Computed values

Q: What does HISS+SOC give for CsHS2O7(010) surface in P-1, no. 2 (7.6 Å thick film)?
A: The computed band gap is 8.11 eV.

Task: estimate the HISS result for wadsleyite-type Zn2SiO4.
Answer: computed widest gap near the Fermi level 5.429 eV and computed gap between filled and empty levels 5.429 eV
Experimentally, Zn2SiO4 (willemite, R-3) has a band gap of 5.4 eV.

Q: What does LDA give for tellurium incorporated on the arsenic sublattice (site 2 of 2) in Ga2AsSb in P1, no. 1 (1 in every 8 substituted) (remark: doubtful: it includes the strain energy of another functional's geometry)?
A: The substitution energy is 0.64 eV.

Q: What does rev-vdW-DF2 give for a neutral germanium-on-silicon antisite defect (next to 3 Ge, 3 Mo, 2 Si and 2 W) in WMoGe2Si2 in Amm2, no. 38 (36-atom simulation cell)?
A: The density of states within about 0.4 eV of the Fermi level is 0.192 states/eV per atom.

Task: estimate the r2SCAN+SOC result for ScHf4Zn5(110) surface in P4/mmm, no. 123 (9.2 Å thick film).
Answer: work function 4.20 eV

Task: estimate the PBEsol result for Co substituting for Cr in Mo3Cr in Pm-3n (1 in 8).
Answer: density of states within about 0.4 eV of the Fermi level 0.817 states/eV per atom

Q: What does r2SCAN+rVV10 give for lithium incorporated on the silver sublattice in Ag3Sn in Pm-3m, no. 221 (1 in every 24 substituted) (remark: doubtful)?
A: The density of states within about 0.4 eV of the Fermi level is 0.272 states/eV per atom.

Q: What does HSE06 give for antimony incorporated on the tellurium sublattice in a sheet of WSTe (1 in every 12 substituted) (remark: doubtful)?
A: The work function is 5.06 eV.

Q: What does HSE06 give for GeSi3C3Sn in C2?
A: The lattice constant a is 10.62 Å, the lattice constant b is 4.783 Å and the lattice constant c is 9.560 Å.

Q: What does r2SCAN+rVV10 give for vanadium incorporated on the molybdenum sublattice in YMoN3 in C2/c, no. 15 (1 in every 8 substituted)?
A: The net spin moment of the cell is 1 μB and the largest spin moment on one atom is 0.509 μB.

Task: estimate the PBEsol result for the (10-10) surface of TiIr3 in P63/mmc (9.5 Å film).
Answer: surface energy 2.90 J/m2

Task: estimate the r2SCAN result for Ge substituting for Ga in InGaAl2O6 in R3m (1 in 4).
Answer: lattice constant a 3.169 Å, lattice constant c 35.78 Å, mean distance from the doped site to its 5 nearest neighbours 1.853 Å and change in volume per atom 0.747 %

Task: estimate the HSE06 result for the (010) surface of La3Au4Sn2 in C2/m (9.4 Å film).
Answer: computed band gap 0.00 eV

Q: What does PBEsol give for La2PAs in P4/mmm, no. 123?
A: The elastic constant C33 is 175.6 GPa, the elastic constant C44 is 30.50 GPa, the Poisson's ratio (Hill average) is 0.252, the longitudinal speed of sound in a polycrystal is 4.816 km/s, the transverse speed of sound in a polycrystal is 2.773 km/s and the elastic Debye temperature is 303.3 K.

Q: What does PBEsol+DMFT give for Co5Ge in Cmmm?
A: The largest lasting moment of a d shell in the paramagnet is 0.775 μB and the largest instantaneous moment of a d shell is 1.589 μB.

Q: What does MACE-MPA-0 (machine-learned potential) give for V7Si in I4/mmm, no. 139 (remark: without LO-TO splitting)?
A: The highest zone-center phonon is 295 cm-1.

Task: estimate the PET-OMat-S (machine-learned potential) result for IrCo2Ni in P-6m2, no. 187 (remark: without LO-TO splitting).
Answer: highest zone-center phonon 275 cm-1

Task: estimate the PBEsol result for a neutral scandium vacancy defect (next to 2 C and 1 O) in Sc8C3Se4O in R-3m, no. 166 (32-atom supercell, referenced to the pure elements).
Answer: formation energy 3.91 eV

Q: What does HSE06 give for zirconium incorporated on the titanium sublattice (next to 5 C and 1 N) in TiHfCN in P4mm, no. 99 (1 in every 12 substituted) (remark: doubtful: it includes the strain energy of another functional's geometry)?
A: The substitution energy is -0.03 eV.

Task: estimate the LDA result for Ti5Co4Cu(110) surface in P4/mmm, no. 123 (8.3 Å thick film) (remark: doubtful: it includes the strain energy of another functional's geometry).
Answer: surface energy 2.24 J/m2

Q: What does PBEsol give for MoPt2(100) surface in Immm, no. 71 (9.6 Å thick film)?
A: The density of states within about 0.2 eV of the Fermi level is 0.627 states/eV per atom.

Q: What does HSE06 give for zinc incorporated on the indium sublattice in AgInSe2 in R-3m, no. 166 (1 in every 7 substituted)?
A: The density of states within about 0.4 eV of the Fermi level is 0.294 states/eV per atom.

Task: estimate the LDA result for AgBS2 in P21, no. 4.
Answer: volume 17.2 Å³/atom

Q: What does PET-OMat-S (machine-learned potential) give for a neutral Si vacancy (next to 3 Mo, 5 Si and 2 Ta) in Ta2MoGe2Si4 in C2 (27-atom cell, from the pure elements)?
A: The formation energy is 1.41 eV.